Calculated properties

harmonic transition-state theory on r2SCAN+rVV10//rev-vdW-DF2 predicts that dissociation of adsorbed CH3NH2 into CH3NH* and H* on Si-terminated Mo3Si(110) (remark: the same calculation in rev-vdW-DF2 missed its lab check on barriers) has a log10 of the forward rate constant in s⁻¹ (200 °C) of 0.3, a log10 of the forward rate constant in s⁻¹ (300 °C) of 2.6, a log10 of the forward rate constant in s⁻¹ (400 °C) of 4.2, a log10 of the backward rate constant in s⁻¹ (300 °C, per site at unit coverages) of 3.0 and a log10 of the reaction probability per collision from the gas (300 °C) of -3.2.